Calculations on Tl2PtAs2S6 [P-3] with r2SCAN+rVV10 shifted to the HSE06 gap yield a refractive index at long wavelengths of 3.05, an electronic permittivity of 9.29, a refractive index at 589 nm of 4.04, a birefringence at long wavelengths of 0.070, a birefringence at 589 nm of 0.521 and an onset of direct absorption at 1 per μm of 1.95 eV.
Calculations on Pd2CuAl3 [P-3m1] with DFT (r2SCAN) yield a shear modulus of 60.4 GPa, a Young's modulus of 161 GPa, a Poisson ratio of 0.33, a density of 7.17 g/cm³, a hydrostatic bulk modulus of 161 GPa and a universal anisotropy index of 2.1.